* TaVGe (Fmmm): PET-MAD-S 1.6 (machine-learned potential) arithmetic mean of the Voigt and Reuss shear moduli 93.79 GPa, isotropic Young's modulus in the Voigt–Reuss–Hill (VRH) scheme 238.4 GPa, ν_VRH 0.271, longitudinal sound speed in the polycrystalline material 5.210 km/s, aggregate shear-wave velocity V_S 2.921 km/s, Debye temperature from elastic constants 389.6 K
* YRhPdZn (F-43m): OFR2 ΔH_f -0.64 eV atom⁻¹
* Pb3CdSnS5 (R3m): HSE06 frequency of the lowest Γ-point optical mode (negative values denote imaginary frequencies) 24.75 cm⁻¹
* InGa2Al2As5 (I-4m2), +3% uniaxial strain along [110]: HSE06 atomic volume 24.3 A^3/atom